Computed values

Crystal & Symmetry & System & Method & D(E) averaged from about 0.4 eV below to about 0.4 eV above E$_{F}$ [states/eV per atom] \\
\hline
ordered Na$_{0.5}$Li$_{0.5}$Pd$_{3}$ & C2/m & Pt$_{Pd}$ center (next to 3 Li, 1 Na and 8 Pd), under +2% of biaxial strain in the (001) plane ({101} on the underlying tetragonal axes), 4.17% Pt & GGA-PBEsol & 0.985 \\